Relaxed structures from a DFT study of the aqueous cleavage of the Ti-N bond of Ti(OOH)(OH)2-NHTi(OH)3 (a cluster model of titanium nitride in peroxide) by water; 3 further explicit waters, hydrolysis

They can include metastable forms and fragments. Learned potentials proposed many of the starting structures.

The products' complex (15 H, 1 N, 11 O and 2 Ti atoms, singlet), relaxed in B3LYP-D4 in a continuum of water:
29
pbc="F F F"
O -1.003 -2.329 -2.655
O -1.603 -2.836 -1.432
Ti -0.564 -1.325 -1.153
O 1.151 -1.751 -0.531
O 0.509 -0.072 -2.523
N 2.945 0.267 0.903
Ti 1.175 1.533 0.985
O 1.393 1.754 -0.916
O 0.414 0.173 2.131
O 1.773 2.81 1.845
O -1.689 0.246 -1.04
O -1.113 -1.542 0.893
O -0.864 2.082 0.625
O -3.61 -0.375 0.809
H 3.274 -0.068 1.811
H 1.192 -2.361 0.223
H 1.811 2.552 -1.27
H 3.741 0.698 0.427
H 0.913 0.686 -1.976
H 2.659 -0.554 0.353
H 1.248 -0.512 -2.972
H 0.831 -0.063 2.972
H -1.846 0.696 -1.885
H -2.051 -1.281 1.05
H -0.544 -0.916 1.451
H -1.431 2.06 1.413
H -1.254 1.406 -0.018
H -4.329 -0.927 0.466
H -3.128 -0.051 0.012

The products' complex (15 H, 1 N, 11 O and 2 Ti atoms, singlet), relaxed in B3LYP-D4 in a continuum of water:
29
pbc="F F F"
O -0.931 -0.074 -2.152
O 0.22 0.757 -2.517
Ti 0.665 -1.094 -2.373
O 1.311 -1.626 -3.988
O 2.031 -0.953 -1.107
N -1.397 2.847 1.682
Ti -0.137 1.063 1.875
O 1.328 2.025 2.534
O -0.877 0.429 3.206
O 0.758 2.027 -0.21
O -1.595 0.282 0.425
O -0.336 -2.61 -1.764
O 0.944 -0.673 1.334
O -1.062 -2.4 0.795
H 1.413 -0.683 0.453
H 1.72 2.104 -0.137
H 2.717 -1.64 -1.062
H -1.314 3.47 2.49
H 0.595 1.574 -1.077
H -1.133 3.39 0.856
H 1.49 2.053 3.489
H -2.389 2.613 1.586
H 0.109 -3.455 -1.939
H -1.33 0.258 -0.536
H 0.816 -1.754 -4.813
H 0.326 -1.447 1.288
H -1.722 -0.669 0.643
H -0.836 -2.588 -0.16
H -1.386 -3.228 1.178

The reactants' complex (15 H, 1 N, 11 O and 2 Ti atoms, singlet), relaxed in B3LYP-D4 in a continuum of water:
29
pbc="F F F"
O 2.555 -0.389 0.647
O 2.282 -0.848 2.005
Ti 1.179 0.699 1.845
O 2.427 2.009 2.282
O 0.287 0.699 3.458
N -0.396 -0.596 1.025
Ti -0.51 -1.542 -0.846
O -2.233 -0.302 -1.254
O 1.342 -2.061 -0.796
O -1.322 -2.937 -0.519
O 0.454 1.889 0.446
O -2.096 2.129 -0.282
O 0.458 0.521 -1.817
O -0.559 -1.829 -3.047
H 2.1 -1.103 0.043
H 2.727 2.772 1.768
H -0.357 0.034 3.745
H -1.257 -0.055 1.143
H -2.24 0.641 -0.893
H -0.471 -1.35 1.715
H 1.562 -2.98 -0.582
H 0.883 2.755 0.394
H -2.661 2.251 0.496
H -3.079 -0.701 -0.999
H -1.16 2.094 0.069
H 0.525 1.117 -1.018
H 1.373 0.344 -2.081
H -0.452 -1.007 -3.554
H -1.362 -2.252 -3.393
